* InAlS₃ (space group R3c): DFT-PBEsol electron effective mass 0.14 m₀
* Na₂LiWO₃F₃ (space group R3): HLE16 (remark: doubtful) electron effective mass 6.92 m₀
* As₂SSe₂ (space group R-3m), +2.4% uniaxial strain along [11-20], other dimensions held: rev-vdW-DF2 (remark: doubtful: the gap is so narrow that the bands may be inverted) electron effective mass 0.11 m₀
* GeSSe (space group P63mc): LAK electron effective mass 0.31 m₀
* MgZnSe2 (space group R3m): DFT-PBEsol electron effective mass 0.13 m₀
* CaZnAsI (space group R-3m): HSE06+D3(BJ) electron effective mass 0.17 m₀
* ilmenite-type calcium tin oxide, -4.5% biaxial strain in the (0001) plane, other dimensions held: PBEsol+D3(BJ) electron effective mass 0.39 m₀
* cubic BZO (space group Pm-3m), -2% biaxial strain in the (110) plane: DFT-r2SCAN electron effective mass 0.50 m₀
* KFeAlH₆ (space group P312): DFT-r2SCAN electron effective mass 1.44 m₀
* InAlPAs (space group P3m1), +3% uniaxial strain along [1-100]: DFT-r2SCAN electron effective mass 0.15 m₀
* half-Heusler NbIrGe: MN15-L electron effective mass 0.22 m₀
* Ca3SnF2 (space group Cmcm): DFT-r2SCAN (remark: doubtful) electron effective mass 0.63 m₀